Computed values

Calculations on Bi9LaBa10O30 (No. 2) with r²SCAN yield a valence-band separation Ev1 − Ev2 of 0.01 eV.
With r2SCAN+rVV10, we obtain for In2Te3 (No. 169) a valence-band separation Ev1 − Ev2 of 0.00 eV.
Calculations on C4H9ClO2S (No. 14) with r2SCAN+rVV10 yield a valence-band separation Ev1 − Ev2 of 0.00 eV.
Calculations on Sr2TiS8O28 (P21/c) with r²SCAN yield a valence-band separation Ev1 − Ev2 of 0.00 eV.
Calculations on ScNbIr2Sb2 (Pmn21) with r²SCAN yield a valence-band separation Ev1 − Ev2 of 0.30 eV.
With r²SCAN, we obtain for MgKCsF4 (No. 107) a valence-band separation Ev1 − Ev2 of 0.00 eV.
With r2SCAN+rVV10, we obtain for ZnLuCsSe3 (No. 63) a valence-band separation Ev1 − Ev2 of 0.08 eV.
Calculations on Hg2K3Cl7 (No. 139) with r2SCAN+rVV10 yield a valence-band separation Ev1 − Ev2 of 0.00 eV.
Calculations on Fr3H2F (Immm) with r2SCAN+rVV10 yield a valence-band separation Ev1 − Ev2 of 0.31 eV.
Calculations on CdCaCs2As2 (No. 115) with r2SCAN+rVV10 yield a valence-band separation Ev1 − Ev2 of 0.00 eV.
Calculations on MgZnGeO4 (P4122) with r²SCAN yield a valence-band separation Ev1 − Ev2 of 0.02 eV.
With r2SCAN+rVV10, we obtain for Cs3Sb2Br6Cl3 (P-3m1) a valence-band separation Ev1 − Ev2 of 1.33 eV.
Calculations on CsC4O3N2H4I (No. 2) with r²SCAN yield a valence-band separation Ev1 − Ev2 of 0.05 eV.
With r2SCAN+rVV10, we obtain for PbSrS2 (No. 123) a valence-band separation Ev1 − Ev2 of 1.50 eV.
Calculations on MgCdSnO4 (Imma) with r²SCAN yield a valence-band separation Ev1 − Ev2 of 0.05 eV.
Calculations on Ag3Cs3Sb2 (No. 166) with r2SCAN+rVV10 yield a valence-band separation Ev1 − Ev2 of 0.13 eV.